Calculated properties

| Compound | Space group | Functional | Remark | Result |
|---|---|---|---|---|
| KBaYB2O6 | R3m | r²SCAN | - | minimum B–O interatomic distance 1.38 Å; minimum Y–O interatomic distance 2.24 Å; minimum K–O interatomic distance 2.79 Å; minimum Ba–O interatomic distance 2.85 Å |
| InBaSi | P6_3/mmc | r²SCAN | - | minimum In–Si interatomic distance 2.66 Å; minimum Ba–Si interatomic distance 3.49 Å; minimum Ba–In interatomic distance 3.52 Å |
| Sc4Ca | I4/mmm | r²SCAN | - | main component V_zz of the EFG tensor at Ca -1.67 ×10²¹ V/m²; η_Q(Ca) 0.00; Ca quadrupolar coupling constant C_Q (absolute value) 1.65 MHz; Ca NQR frequency ν_NQR (highest line) 0.354 MHz |
| AgCuYLa | P4mm | r²SCAN | - | mean La Bader volume 24.8 Å³; mean Y Bader volume 16.8 Å³; mean Cu Bader volume 25.1 Å³; mean Ag Bader volume 29.3 Å³ |
| TiZrN2 | P4/mmm | r²SCAN | metallic, and in good metals electrons carry most of the heat | electronic contribution to the thermal conductivity at 300 K (Wiedemann–Franz law) 29 W m-1 K-1; B/G 1.58; longitudinal sound velocity v_L 8.89 km/s; shear-wave speed c_s 5.21 km/s; average sound velocity 5.78 km/s; Debye temp. 775 K; minimum phonon thermal conductivity 2.2 W m-1 K-1 |
| C2H5CuO4P | P2_1/c | r²SCAN+rVV10 | - | shear elastic modulus 11.4 GPa; E 29.4 GPa; Poisson's coefficient ν 0.29; density ρ 2.39 g/cm^3; inverse volume compressibility 21.4 GPa; universal anisotropy index (5G_V/G_R + K_V/K_R − 6) 2.5 |
| GaAu4Ag5 | P-1 | r²SCAN | - | mean Ag Bader volume 16.1 Å³; mean Au Bader volume 19.5 Å³; mean Ga Bader volume 13.9 Å³ |
| Rh2NbMg | Fm-3m | r²SCAN | - | intraband plasma frequency 3.62 eV; Fermi velocity v_F (rms) 3.15 ×10⁵ m/s; interconnect figure of merit ρλ 12.7 ×10⁻¹⁶ Ω m² |